Simulation summary

crystal	system	functional	remark	²H QCC (C_Q) [MHz]	ηQ
amorphous 3:1:1 indium-gallium-zinc oxide	H atom (of a hydroxyl; nearest O at 0.984 and 1.82 Å; its O has Ga at 2.07 Å (which has 5 O), Ga at 2.23 Å (6 O), In at 2.26 Å (6 O)) at interstitial H (charge -1; as a hydroxyl; nearest metals Ga at 2.5 Å, In at 2.7 Å, Ga at 2.7 Å, In at 2.9 Å and Ga at 3.1 Å)	DFT-r2SCAN	such values missed their lab check, which had only other elements; a learned potential made the glass; it may ionize in a larger cell; metals trap two of the electrons, and in HSE06 such forms are almost never as stable as charge +1; includes a lasting rearrangement of the glass	0.235	0.02
amorphous InGaZnO4 with a low mass density of 4.75 g cm⁻³	H atom (neighbours Zn at 1.82 Å (which has 3 O), Zn at 1.87 Å (3 O), In at 1.97 Å (5 O); nearest O at 2.70 and 2.73 Å) at an O vacancy holding two H (charge 0; as two H on metals; the missing O was bonded to 1 In and 3 Zn; nearest metals Zn at 1.8 Å, In at 1.9 Å, Zn at 2.0 Å, Zn at 3.2 Å and Zn at 3.2 Å)	HSE06 on r2SCAN geometries	such values missed their lab check, which had only other elements; a learned potential made the glass; includes a lasting rearrangement of the glass	-0.042	0.78
a-Ga-Zn-O (cation ratio Ga:Zn = 1:5)	H atom (of a hydroxyl; nearest O at 0.974 and 2.10 Å; its O has Zn at 2.16 Å (which has 4 O), Zn at 2.19 Å (4 O), Zn at 2.19 Å (4 O)) at interstitial H (charge -1; as a hydroxyl; nearest metals Zn at 2.3 Å, Zn at 2.5 Å, Zn at 2.8 Å, Zn at 3.0 Å and Zn at 3.4 Å)	LAK on r2SCAN geometries	such values missed their lab check, which had only other elements; a learned potential made the glass; metals trap two of the electrons, and in HSE06 such forms are almost never as stable as charge +1; includes a lasting rearrangement of the glass	0.278	0.02
amorphous 2:1:3 indium-gallium-zinc oxide	H atom (neighbours Zn at 1.69 Å (which has 3 O), In at 1.96 Å (5 O); nearest O at 2.78 and 2.80 Å) at an O vacancy holding one H (charge +1; as H on metal; the missing O was bonded to 1 In, 1 Ga and 1 Zn; nearest metals Zn at 1.9 Å, In at 2.2 Å, In at 3.0 Å, Zn at 3.1 Å and Zn at 3.1 Å)	LAK on r2SCAN geometries	such values missed their lab check, which had only other elements; a learned potential made the glass; includes a lasting rearrangement of the glass; the sign means little, as η is near 1	0.034	0.98
amorphous In-Ga-Zn oxide (In:Ga:Zn = 1:3:2)	H atom (of a hydroxyl; nearest O at 0.986 and 1.76 Å; its O has In at 2.09 Å (which has 5 O), In at 2.16 Å (6 O)) at interstitial H (charge +1; as a hydroxyl; nearest metals Ga at 2.4 Å, In at 2.5 Å, In at 2.5 Å, Zn at 2.7 Å and Ga at 2.9 Å)	LAK on r2SCAN geometries	such values missed their lab check, which had only other elements; a learned potential made the glass	0.223	0.12
amorphous 1:1:2 indium-gallium-zinc oxide	H atom (neighbours Ga at 1.55 Å (which has 3 O), In at 2.09 Å (3 O); nearest O at 2.81 and 2.84 Å) at an O vacancy holding one H (charge -1; as H on metal; the missing O was bonded to 1 In, 1 Ga and 1 Zn; nearest metals Ga at 1.7 Å, In at 2.2 Å, Zn at 2.4 Å, Zn at 3.1 Å and Zn at 3.2 Å)	DFT-r2SCAN	such values missed their lab check, which had only other elements; a learned potential made the glass; it may ionize in a larger cell; metals trap two of the electrons, and in HSE06 such forms are almost never as stable as charge +1	0.095	0.04
a-In-Ga-O (cation ratio In:Ga = 1:5)	H atom (of a hydroxyl; nearest O at 0.982 and 1.76 Å; its O has Ga at 1.86 Å (which has 5 O), In at 2.26 Å (6 O)) at interstitial H (charge +1; as a hydroxyl; nearest metals Ga at 2.3 Å, Ga at 2.5 Å, Ga at 2.7 Å, In at 2.9 Å and In at 3.1 Å)	HSE06 on r2SCAN geometries	such values missed their lab check, which had only other elements; a learned potential made the glass	0.239	0.03
amorphous 10:1:1 indium-gallium-zinc oxide	H atom (neighbours In at 1.82 Å (which has 5 O), In at 1.99 Å (4 O); nearest O at 2.60 and 2.66 Å) at an O vacancy with one H 2.6 Å away (charge -1; as H on metal; the missing O was bonded to 3 In; the metals nearest to the vacant site are In at 1.9 Å, In at 2.2 Å, In at 2.3 Å, In at 2.9 Å and Zn at 3.2 Å)	HSE06 on r2SCAN geometries	such values missed their lab check, which had only other elements; a learned potential made the glass; it may ionize in a larger cell; metals trap two of the electrons, and in HSE06 such forms are almost never as stable as charge +1	0.063	0.23
a-In-Ga-O (cation ratio In:Ga = 2:1)	H atom (of a hydroxyl; nearest O at 0.982 and 1.83 Å; its O has In at 2.10 Å (which has 6 O), In at 2.12 Å (6 O)) at interstitial H (charge +1; as a hydroxyl; nearest metals In at 2.5 Å, In at 2.5 Å, In at 2.6 Å, In at 2.9 Å and Ga at 3.0 Å)	LAK on r2SCAN geometries	such values missed their lab check, which had only other elements; a learned potential made the glass	0.235	0.07
a-Ga-Zn-O (cation ratio Ga:Zn = 1:1)	H atom (neighbours Ga at 1.60 Å (which has 4 O), Zn at 1.84 Å (3 O); nearest O at 2.80 and 2.81 Å) at an O vacancy holding one H (charge +1; as H on metal; the missing O was bonded to 2 Ga and 1 Zn; nearest metals Ga at 1.8 Å, Zn at 2.0 Å, Ga at 3.1 Å, Ga at 3.5 Å and Zn at 3.6 Å)	DFT-r2SCAN	such values missed their lab check, which had only other elements; a learned potential made the glass	0.087	0.10
a-In-Ga-O (cation ratio In:Ga = 1:2)	H atom (of a hydroxyl; nearest O at 0.971 and 2.31 Å; its O has Ga at 1.92 Å (which has 5 O), In at 2.10 Å (5 O)) at interstitial H (charge +1; as a hydroxyl; nearest metals Ga at 2.4 Å, In at 2.6 Å, Ga at 3.1 Å, Ga at 3.2 Å and In at 3.2 Å)	LAK on r2SCAN geometries	such values missed their lab check, which had only other elements; a learned potential made the glass; includes a lasting rearrangement of the glass	0.277	0.12
a-Ga-Zn-O (cation ratio Ga:Zn = 5:1)	H atom (of a hydroxyl; nearest O at 1.007 and 1.55 Å; its O has Ga at 1.86 Å (which has 4 O), Ga at 2.04 Å (5 O)) at interstitial H (charge +1; as a hydroxyl; nearest metals Ga at 2.3 Å, Ga at 2.5 Å, Zn at 2.6 Å, Ga at 2.6 Å and Zn at 3.1 Å)	HSE06 on r2SCAN geometries	such values missed their lab check, which had only other elements; a learned potential made the glass	0.170	0.10
amorphous 2:1:2 indium-gallium-zinc oxide	H atom (neighbours Ga at 1.55 Å (which has 3 O), Ga at 1.92 Å (4 O); nearest O at 2.23 and 2.52 Å) at interstitial H (charge -1; as H on metal; nearest metals Ga at 1.6 Å, Ga at 1.9 Å, Zn at 3.1 Å, In at 3.1 Å and Ga at 3.4 Å)	HSE06 on r2SCAN geometries	such values missed their lab check, which had only other elements; a learned potential made the glass; usually not the lowest form at this charge; includes a lasting rearrangement of the glass	0.084	0.26
amorphous In2O3	H atom (of a hydroxyl; nearest O at 1.028 and 1.56 Å; its O has In at 2.20 Å (which has 5 O), In at 2.27 Å (4 O), In at 2.27 Å (6 O)) at interstitial H (charge -1; as a hydroxyl; nearest metals In at 2.5 Å, In at 2.6 Å, In at 2.8 Å, In at 2.9 Å and In at 3.3 Å)	DFT-r2SCAN	such values missed their lab check, which had only other elements; a learned potential made the glass; it may ionize in a larger cell; metals trap two of the electrons, and in HSE06 such forms are almost never as stable as charge +1	0.144	0.05
amorphous 1:2:1 indium-gallium-zinc oxide	H atom (neighbours Ga at 1.58 Å (which has 4 O), Zn at 1.89 Å (3 O); nearest O at 2.76 and 2.77 Å; H at 2.05 Å) at an O vacancy holding two H (charge 0; as two H on metals; the missing O was bonded to 1 In, 1 Ga and 1 Zn; nearest metals Zn at 1.8 Å, Ga at 2.1 Å, In at 2.6 Å, Ga at 3.1 Å and Ga at 3.2 Å)	LAK on r2SCAN geometries	such values missed their lab check, which had only other elements; a learned potential made the glass	0.084	0.17
amorphous 2:3:1 indium-gallium-zinc oxide	H atom (of a hydroxyl; nearest O at 0.974 and 2.02 Å; its O has In at 2.20 Å (which has 6 O), In at 2.22 Å (6 O)) at interstitial H (charge +1; as a hydroxyl; nearest metals Ga at 2.6 Å, In at 2.7 Å, In at 2.7 Å, Zn at 3.2 Å and Ga at 3.2 Å)	DFT-r2SCAN	such values missed their lab check, which had only other elements; a learned potential made the glass; includes a lasting rearrangement of the glass	0.273	0.06
amorphous In-Zn oxide (In:Zn = 2:1)	H atom (neighbours In at 1.86 Å (which has 5 O), Zn at 2.21 Å (4 O); nearest O at 2.61 and 2.83 Å) at an O vacancy holding two H (charge +2; as one H on metal and a hydroxyl; the missing O was bonded to 2 In and 2 Zn; nearest metals Zn at 2.2 Å, In at 2.2 Å, Zn at 2.3 Å, In at 2.6 Å and In at 2.9 Å)	DFT-r2SCAN	such values missed their lab check, which had only other elements; a learned potential made the glass; includes a lasting rearrangement of the glass	0.040	0.04
amorphous Ga-Zn oxide (Ga:Zn = 2:1)	H atom (of a hydroxyl; nearest O at 0.986 and 1.74 Å; its O has Ga at 2.00 Å (which has 3 O), Zn at 2.07 Å (5 O), Zn at 2.23 Å (4 O)) at interstitial H (charge -1; as a hydroxyl; nearest metals Zn at 2.4 Å, Ga at 2.4 Å, Ga at 2.4 Å, Zn at 2.5 Å and Ga at 2.6 Å)	LAK on r2SCAN geometries	such values missed their lab check, which had only other elements; a learned potential made the glass; metals trap two of the electrons; includes a lasting rearrangement of the glass	0.223	0.10
a-Ga-Zn-O (cation ratio Ga:Zn = 1:2)	H atom (neighbours Ga at 1.54 Å (which has 3 O); nearest O at 2.77 and 2.82 Å) at an O vacancy holding one H (charge -1; as H on metal; the missing O was bonded to 3 Ga; nearest metals Ga at 1.5 Å, Ga at 1.9 Å, Ga at 2.0 Å, Zn at 2.5 Å and Zn at 3.4 Å)	HSE06 on r2SCAN geometries	such values missed their lab check, which had only other elements; a learned potential made the glass; it may ionize in a larger cell; metals trap two of the electrons, and in HSE06 such forms are almost never as stable as charge +1	0.079	0.01
amorphous In-Ga-Zn oxide (In:Ga:Zn = 3:2:1)	H atom (of a hydroxyl; nearest O at 0.981 and 1.98 Å; its O has In at 2.26 Å (which has 6 O), In at 2.28 Å (7 O), In at 2.39 Å (6 O), In at 2.54 Å (6 O)) at interstitial H (charge +1; as a hydroxyl; nearest metals In at 2.6 Å, In at 2.7 Å, In at 2.7 Å, Ga at 2.8 Å and In at 3.0 Å)	DFT-r2SCAN	such values missed their lab check, which had only other elements; a learned potential made the glass	0.251	0.06
amorphous 4:1:1 indium-gallium-zinc oxide	H atom (neighbours Zn at 1.68 Å (which has 3 O), In at 1.87 Å (4 O); nearest O at 2.56 and 2.61 Å) at an O vacancy holding one H (charge -1; as H on metal; the missing O was bonded to 2 In, 1 Ga and 1 Zn; nearest metals In at 1.7 Å, Ga at 1.8 Å, Zn at 2.3 Å, In at 2.5 Å and Zn at 3.8 Å)	LAK on r2SCAN geometries	such values missed their lab check, which had only other elements; a learned potential made the glass; metals trap two of the electrons, and in HSE06 such forms are almost never as stable as charge +1	0.086	0.06
a-In-Ga-O (cation ratio In:Ga = 1:1)	H atom (neighbours In at 1.85 Å (which has 5 O), In at 2.12 Å (5 O); nearest O at 2.53 and 2.74 Å; H at 2.28 Å) at an O vacancy holding two H (charge 0; as two H on metals; the missing O was bonded to 3 Ga; nearest metals Ga at 1.6 Å, Ga at 2.1 Å, Ga at 2.4 Å, In at 3.3 Å and Ga at 3.4 Å)	LAK on r2SCAN geometries	such values missed their lab check, which had only other elements; a learned potential made the glass; includes a lasting rearrangement of the glass	0.037	0.70
a-In-Zn-O (cation ratio In:Zn = 1:1)	H atom (neighbours Zn at 1.70 Å (which has 3 O), Zn at 1.71 Å (3 O), Zn at 2.13 Å (5 O); nearest O at 2.60 and 2.72 Å) at interstitial H (charge -1; as H on metal; nearest metals Zn at 1.7 Å, Zn at 1.7 Å, Zn at 2.1 Å, In at 3.4 Å and Zn at 3.5 Å)	LAK on r2SCAN geometries	such values missed their lab check, which had only other elements; a learned potential made the glass; usually not the lowest form at this charge; includes a lasting rearrangement of the glass	-0.045	0.54
amorphous Ga2O3	H atom (neighbours Ga at 1.58 Å (which has 3 O), Ga at 1.81 Å (4 O); nearest O at 2.23 and 2.63 Å) at an O vacancy holding one H (charge +1; as H on metal; the missing O was bonded to 3 Ga; nearest metals Ga at 1.7 Å, Ga at 1.9 Å, Ga at 2.3 Å, Ga at 3.0 Å and Ga at 3.7 Å)	LAK on r2SCAN geometries	such values missed their lab check, which had only other elements; a learned potential made the glass	0.098	0.23